- ThAuIn in F-43m: r2SCAN volumetric mass density 11.02 g cm⁻³, energy relative to the most stable decomposition products -72 meV atom⁻¹, cohesive energy 4.63 eV per atom
- Ag2CdSnSe2S2 in Pm: r2SCAN+rVV10 volumetric mass density 6.07 g cm⁻³, energy relative to the most stable decomposition products 52 meV atom⁻¹, cohesive energy 3.21 eV per atom
- RhPb2 in I4/mcm: r2SCAN volumetric mass density 12.93 g cm⁻³, energy relative to the most stable decomposition products 13 meV atom⁻¹, cohesive energy 3.80 eV per atom, DOS at EF 0.49 per eV per atom
- CaY3ZnGaSe8 in Pmn21: r2SCAN+rVV10 volumetric mass density 4.63 g cm⁻³, energy relative to the most stable decomposition products 22 meV atom⁻¹, cohesive energy 4.70 eV per atom
- Ba2Sc8Ir5Cu3 in I4/mmm: r2SCAN volumetric mass density 7.80 g cm⁻³, energy relative to the most stable decomposition products 46 meV atom⁻¹, cohesive energy 5.34 eV per atom, DOS at EF 0.52 per eV per atom
- BaTaN2 in P21/m: r2SCAN+rVV10 volumetric mass density 8.67 g cm⁻³, cohesive energy 6.30 eV per atom, DOS at EF 0.302 per eV per atom
- Pr2ZrIr in P4/nmm: r2SCAN volumetric mass density 8.31 g cm⁻³, energy relative to the most stable decomposition products 37 meV atom⁻¹, DOS at EF 1.02 per eV per atom
- Cd14GeSe16 in I-42m: r2SCAN+rVV10 volumetric mass density 5.54 g cm⁻³, energy relative to the most stable decomposition products 45 meV atom⁻¹, cohesive energy 2.77 eV per atom
- MnAs4O7 in P1: r2SCAN+U volumetric mass density 3.99 g cm⁻³, energy relative to the most stable decomposition products 3 meV atom⁻¹
- Rb3KPd2Te2O10 in P2_1/m: r2SCAN volumetric mass density 5.55 g cm⁻³, cohesive energy 3.78 eV per atom
- CeBiOS2 in R-3m: r2SCAN+rVV10 volumetric mass density 6.33 g cm⁻³, energy relative to the most stable decomposition products 58 meV atom⁻¹, cohesive energy 5.08 eV per atom
- manganese mononitride (MnN) in Cm: r2SCAN volumetric mass density 6.10 g cm⁻³, energy relative to the most stable decomposition products 22 meV atom⁻¹, cohesive energy 4.57 eV per atom, DOS at EF 0.29 per eV per atom